First-principles data

Crystal & Symmetry & Case & Theory & Remark & Result \\
\hline
diamond-cubic Ge & Fd-3m & N on Ge's site next to interstitial O, at the measured lattice, charge -1 & r2SCAN & such values missed their lab check; one k-point can split like atoms by about 0.3 eV & initial-state Ge 2p core-level binding energy shift relative to the pristine crystal for an atom 4.4 Å from the defect center -0.32 eV; initial-state Ge 2p core-level binding energy shift relative to the pristine crystal for an atom 4.6 Å from the defect center -0.45 eV; initial-state Ge 2p BE shift vs. pristine bulk (one atom at 5.0 Å from the defect center, lower-valued of 2 distinct environments there) -0.48 eV; initial-state Ge 2p core-level shift (CLS, binding-energy scale) from pristine bulk for one atom in the shell 5.0 Å from the defect center, higher in value of the shell's 2 site classes -0.13 eV \\
Sr(Zr) substitutional point defect at the 180° domain wall with (010) wall plane in FE orthorhombic Pca2_1 ZrO$_{2}$ & - & defect at (0, 0, 0) of the nonpolar prototype cell, charge state -2, one per 54 Å² of a wall that preserves the tetragonal pattern and polar-layer registry and moves with each O staying in its cation tetrahedron & r²SCAN on r²SCAN+rVV10 geometries & not checked against measurements & E$_{b}$ of the pristine domain wall (same wall area) 0.056 eV \\